First-principles data

r2SCAN molecular dynamics gives one impact of a neutral 75 eV Ar atom on clean (110) surface of molybdenum (incident perpendicular to a 0 K slab, targeted 0.1 Å from the middle of the widest opening between the top atoms, undeflected path passing 1.56 Å from one top Mo atom and 1.72 Å from another, depths positive below and negative above the uppermost host atom) (remark: one trajectory, not a mean) an E_k(projectile) at t = 305.7 fs of 2.29 eV.

r2SCAN molecular dynamics gives one impact of a neutral 5 eV H atom on (100) surface of silicon, initially bare with p(2×2) buckled dimers, after addition of 10.2 chlorine atoms per square nanometer (incident along the surface normal, aim point 0.1 Å from the topmost Si, trajectory 1.85 Å from Cl (1.0 Å above the top) and 0.10 Å from a top Si, T = 0 K, depth measured down from the topmost host atom (negative above)) (remark: one trajectory, not a mean) an E_k(projectile) at t = 0.3 fs of 5.03 eV, an E_k(projectile) at t = 2.3 fs of 4.96 eV, an E_k(projectile) at t = 4.4 fs of 4.64 eV, an E_k(projectile) at t = 6.6 fs of 3.92 eV, an E_k(projectile) at t = 8.9 fs of 0.18 eV and an E_k(projectile) at t = 10.6 fs of 2.62 eV.

r2SCAN molecular dynamics predicts that one impact of a neutral 25 eV Kr atom on TiN(100) surface without adsorbates (incidence angle 0°, b = 1.08 Å from the topmost N and b = 1.12 Å from Ti 0.2 Å below the top, T_slab = 0 K, depth below the uppermost host atom, negative above) (remark: one trajectory, not a mean) has an E_k(projectile) at t = 1.3 fs of 25.04 eV, an E_k(projectile) at t = 9.8 fs of 25.03 eV, an E_k(projectile) at t = 18.4 fs of 24.83 eV, an E_k(projectile) at t = 27.1 fs of 23.32 eV, an E_k(projectile) at t = 36.4 fs of 16.55 eV and an E_k(projectile) at t = 43.3 fs of 8.47 eV.

r2SCAN molecular dynamics gives one impact of a neutral 25 eV Ar atom on a-HfO2 with 6.7 OH nm⁻² (at normal incidence, lateral offsets 1.81 Å from H (0.8 Å down from the top) and 1.95 Å from O (1.2 Å down from the top), surface at 0 K, at F_max on the projectile) (remark: the total energy wasn't well conserved; one trajectory, not a mean; a learned potential made the glass) a kinetic energy (KE) of the impinging particle of 6.11 eV.

r2SCAN molecular dynamics gives one impact of a neutral 15 eV Ar atom on structurally rearranged model of a-Si3N4 with F and NH species (incident along the surface normal, aim point 0.1 Å from the topmost Si, trajectory 0.69 Å from F (0.6 Å above the top) and 0.10 Å from Si (0.8 Å below the top), T = 0 K, depth measured down from the topmost host atom (negative above)) (remark: one trajectory, not a mean; a learned potential made the glass) an E_k(projectile) at t = 58.3 fs of 1.13 eV, an E_k(projectile) at t = 88.3 fs of 1.24 eV, an E_k(projectile) at t = 110.8 fs of 1.76 eV, an E_k(projectile) at t = 131.8 fs of 1.88 eV, an E_k(projectile) at t = 173.8 fs of 1.95 eV and an E_k(projectile) at t = 194.8 fs of 1.96 eV.

r2SCAN molecular dynamics gives one impact of a neutral 25 eV He atom on bare W(100) (incident along the normal, on a line that passes 1.86 Å from W at the top and 1.91 Å from W at the top, slab at 0 K, depths below the host's highest atom, negative above it) (remark: one trajectory, not a mean) an E_k(projectile) at t = 276.2 fs of 0.61 eV.

r2SCAN molecular dynamics predicts that one impact of a neutral 35 eV Ar atom on WSe2 in the monolayer limit (incident perpendicular to a 0 K slab, targeted 0.1 Å from the middle of the widest opening between the top atoms, undeflected path passing 1.81 Å from one top Se atom and 1.94 Å from another, depths positive below and negative above the uppermost host atom) (remark: one trajectory, not a mean) has an E_k(projectile) at t = 1 fs of 35.02 eV, an E_k(projectile) at t = 6 fs of 34.90 eV, an E_k(projectile) at t = 11 fs of 34.08 eV, an E_k(projectile) at t = 16.2 fs of 30.94 eV, an E_k(projectile) at t = 21.7 fs of 23.52 eV and an E_k(projectile) at t = 22.9 fs of 21.61 eV.

r2SCAN molecular dynamics gives one impact of a neutral 25 eV Ar atom on bare amorphous InGaZnO4 (θ = 0° from the surface normal, impact parameter b = 1.57 Å (Ga, depth 1.9 Å) and 1.76 Å (O, depth 2.2 Å), T_slab = 0 K, depth = 0 at the topmost host atom, negative above) (remark: one trajectory, not a mean; a learned potential made the glass) an E_k(projectile) at t = 1.2 fs of 25.02 eV, an E_k(projectile) at t = 7.1 fs of 24.98 eV, an E_k(projectile) at t = 13 fs of 24.81 eV, an E_k(projectile) at t = 19 fs of 24.18 eV, an E_k(projectile) at t = 25.1 fs of 21.71 eV and an E_k(projectile) at t = 30.3 fs of 18.94 eV.

r2SCAN molecular dynamics predicts that one impact of a neutral 50 eV Ar atom on reconstructed amorphous Al2O3 with F (normal incidence, aimed at a point 0.1 Å from the middle of the widest gap between the top atoms, trajectory passing 0.39 Å from Al 1.4 Å below the top and 1.55 Å from O 0.9 Å below the top, slab at 0 K, depth measured down from the host's highest atom, negative above it) (remark: one trajectory, not a mean; a learned potential made the glass) has an E_k(projectile) at t = 0.8 fs of 50.03 eV, an E_k(projectile) at t = 5 fs of 50.01 eV, an E_k(projectile) at t = 9.2 fs of 49.56 eV, an E_k(projectile) at t = 13.4 fs of 46.36 eV, an E_k(projectile) at t = 18.6 fs of 20.62 eV and an E_k(projectile) at t = 19.6 fs of 13.95 eV.

r2SCAN molecular dynamics predicts that one impact of a neutral 5 eV F atom on self-standing graphene sheet (incident along the normal, aimed at a point 0.1 Å from the highest C atom, on a line that passes 0.10 Å from C at the top and 1.36 Å from C at the top, slab at 0 K, at the moment of the greatest force on the projectile) (remark: the total energy wasn't well conserved; one trajectory, not a mean) has a kinetic energy (KE) of the impinging particle of 0.55 eV.

r2SCAN molecular dynamics gives one impact of a neutral 15 eV Ar atom on Si0.5Ge0.5(100)-(2×1), with one Cl on each dimer atom (incident along the normal, aimed at a point 0.1 Å from the highest atom, which is Cl, on a line that passes 0.10 Å from Cl 2.0 Å above the top and 0.75 Å from Ge at the top, slab at 0 K, depths below the host's highest atom, negative above it) (remark: one trajectory, not a mean) an E_k(projectile) at t = 1.3 fs of 15.01 eV, an E_k(projectile) at t = 8.9 fs of 14.94 eV, an E_k(projectile) at t = 16.6 fs of 14.02 eV, an E_k(projectile) at t = 25.1 fs of 8.33 eV, an E_k(projectile) at t = 29.5 fs of 3.62 eV and an E_k(projectile) at t = 54.4 fs of 1.01 eV.

r2SCAN molecular dynamics predicts that one impact of a neutral 25 eV Ar atom on bare MgO(100) (incident along the normal, aimed at a point 0.1 Å from the middle of the widest gap between the top atoms, on a line that passes 1.40 Å from O at the top and 1.45 Å from Mg at the top, slab at 0 K, at the moment of the greatest force on the projectile) (remark: the total energy wasn't well conserved; one trajectory, not a mean) has a kinetic energy (KE) of the impinging particle of 10.55 eV.